Calculated properties

TiMo<sub>3</sub> (010) (Cmmm), 6.7 Å thin film by r2SCAN => γ<sub>surf</sub> 2.83 J/m²
plutonium (010) (Fddd), 4.1 Å thin film by r2SCAN => γ<sub>surf</sub> 2.15 J/m²
Sr3PdP4 (Immm), (010) surface, 13.6 Å film by HSE06 => calculated bandgap 0.00 eV
CuO<sub>2</sub>Br (11-20) (R-3m), 7.9 Å thin film by PBEsol => work function Φ 5.76 eV